Calculated properties

When the bimolecular gas-phase abstraction step O + Ta(CH3)3Cl2 → Ta(CH2)(CH3)2Cl2 + OH is calculated with CCSD(T)//ωB97X-D3(BJ) (remark: the same calculation in ωB97M-V missed its lab check on activation energies; the saddle lies below the separated products; its basis overbinds saddles with such heavy atoms, so the barrier is probably too low), the enthalpy of activation at 298 K (triplet pathway, from separated reactants) is -137.4 kJ mol⁻¹.

We ran r²SCAN-D4//ωB97X-D3(BJ) on the homogeneous gas-phase protolytic reaction between TaCl2F3 and HCl producing TaCl3F2 and HF (remark: the same calculation in ωB97M-V missed its lab check on activation energies; the saddle lies below the separated products) and found that its enthalpy of the singlet transition state relative to the separated reactants at 298 K is 7.9 kJ mol⁻¹.

We ran PW6B95-D3(BJ)//ωB97X-D3(BJ) (ωB97X-V for some structures) on the protonolysis channel of the gas-phase ReCl5 + (CH3)3CNH2 reaction leading to Re((CH3)3CNH)Cl4 + HCl (remark: the same calculation in ωB97M-V missed its lab check on activation energies; strong spin-orbit coupling is left out) and found that its enthalpy of activation at 298 K (triplet pathway, from separated reactants) is 5.0 kJ mol⁻¹.

We ran PBE0-D3(BJ)//ωB97X-D3(BJ) on the gas-phase abstraction Sc(Me-amd)Cp2 + H → Sc(CH3NC(CH2)NCH3)Cp2 + H2 (Me-amd: N,N'-dimethylacetamidinate) (remark: the same calculation in ωB97M-V missed its lab check on activation energies) and found that its enthalpy barrier at 298 K with respect to the free reactants on the doublet potential energy surface is 17.3 kJ mol⁻¹.

We ran PBE0-D3(BJ)//ωB97X-D3(BJ) on the homogeneous gas-phase protolytic reaction between SiHCl2F and HF producing SiCl2F2 and H2 (remark: the same calculation in ωB97M-V missed its lab check on activation energies) and found that its enthalpy of the singlet transition state relative to the separated reactants at 298 K is 124.1 kJ mol⁻¹.

We ran r²SCAN-D4//ωB97X-D3(BJ) on the gas-phase protolysis TaBr5 + H2O2 → Ta(OOH)Br4 + HBr (remark: the same calculation in ωB97M-V missed its lab check on activation energies) and found that its enthalpy of the singlet transition state relative to the separated reactants at 298 K is -3.0 kJ mol⁻¹.

When the gas-phase abstraction MoO2(acac)2 + OH → MoO2(CH3C(O)CHC(CH2)O)(acac) + H2O (acac: acetylacetonate) is calculated with PW6B95-D3(BJ)//ωB97X-D3(BJ) (remark: the same calculation in ωB97M-V missed its lab check on activation energies), the enthalpy barrier at 298 K with respect to the free reactants on the doublet potential energy surface is -19.7 kJ mol⁻¹.

When the gas-phase protolysis Ir(MeCp)(chd) + HBr → Ir(chd)Br + MeCpH (MeCpH: 1-methylcyclopentadiene, chd: 1,3-cyclohexadiene) is calculated with r²SCAN-D4//ωB97X-D3(BJ) (remark: the same calculation in ωB97M-V missed its lab check on activation energies; the saddle lies below the separated products), the enthalpy of the singlet transition state relative to the separated reactants at 298 K is 71.6 kJ mol⁻¹.